Computed values

HSE06-D3(BJ)//r2SCAN+rVV10 with a ωB97M-V cluster correction run on single-silanol-terminated (101) surface of α-cristobalite SiO2 with a hydroxyl density of 4.9 nm⁻², etch step (*O)3Si(SH) + HF(g) → (*O)2SiF(SH) + *OH (HF breaking the Si-O back bond), supercell cross-section 1.63 nm² (remark: r2SCAN+rVV10 missed its lab check on barriers) finished: activation barrier relative to the adsorbed reactants = 1.41 eV, ETS (relative to separated reactants) = 0.88 eV, reverse activation energy = 0.25 eV, overall reaction barrier, taken as the greatest climb from any state to one after it = 1.41 eV
optB88-vdW//r2SCAN+rVV10 run on amorphous Si3N4 film surface with NH2 and NH site densities of 4.3 and 4.3 nm⁻², respectively, reaction [C5H7O2]* + Mo(NtBu)2(NMe2)2 → NMe2* + [C5H7O2]Mo(NtBu)2(NMe2) (Mo(NtBu)2(NMe2)2 = bis(tert-butylimido)bis(dimethylamido)molybdenum) at a full inhibitor layer of acetylacetone (enol) (bound by Hacac + NH2* → C5H7O2* + NH3; 3.4 per nm²), less one molecule per cell,, simulation cell cross-section 1.16 nm² (remark: not checked against measurements; crowded by its periodic images; from a constrained structure, not a true saddle; its edge-sharing tetrahedra may be unusually reactive; one patch of a glass that a learned potential made; the slab has a lower form) finished: activation energy from the adsorbed state = 4.45 eV
HSE06-D3(BJ)//r2SCAN+rVV10 run on pristine Si0.5Ge0.5(100) with tilted dimers in a p(2×2) arrangement, reaction B2H6 → B2H5* + H*, simulation cell cross-section 1.22 nm² (remark: r2SCAN+rVV10 missed its lab check on barriers; a lower path may exist; one random arrangement of the alloy; other bonds change too) finished: activation energy from the adsorbed state = 0.18 eV, apparent activation energy relative to the separated reactants = -0.32 eV
HSE06-D3(BJ)//r2SCAN+rVV10 run on Si(100)-(2×1), with one NH2 and one H on each dimer, and every NH2 on the same side of the row, reaction N-H* + ZrCl4 → N-ZrCl3* + HCl (first ligand exchange), 1.18 nm² cell (remark: r2SCAN+rVV10 missed its lab check on barriers; a higher saddle may lie on the way) finished: energy barrier relative to the adsorbed reactants = 1.07 eV, energy of the transition state with respect to the infinitely separated reactants = -0.91 eV, reverse barrier (from an intermediate) = 0.53 eV, overall Ea (max. rise from any state to a later state, incl. desorption) = 1.79 eV
HSE06-D3(BJ)//r2SCAN+rVV10 run on amorphous Ta2O5 with 4.7 OH per nm², reaction MoF6 → MoF5* + F* (with one of the surface's O pulled off it and onto the Mo in the product's settled form), 1.27 nm² cell (remark: r2SCAN+rVV10 missed its lab check on barriers; includes a surface proton's move; one patch of a glass that a learned potential made; the slab has a lower form) finished: activation energy from the adsorbed state = 0.62 eV
r2SCAN on r2SCAN+rVV10 geometries run on amorphous SiBCN with 8% H (modelled as Si28B24N54C8H10), reaction Si-C + H2 → Si-H + H-C of one molecule with one Si-C bond, at one 1.82 Å bond picked for a low transition state, with the attacked Si bonded to 3 N and 1 C, and the leaving C to 1 B and 2 Si at angles of 106° and 133° to the bond (remark: barely checked against measurements; the glass is a bond-switching model; other bonds change too; this glass's gap and easiest reactions may be those of defects; probably about 0.2 eV too low, to judge by coupled cluster on molecules; the attacked bond doesn't fully break) finished: activation barrier ΔE‡ referenced to the molecule's most stable precursor state at the bond = 1.52 eV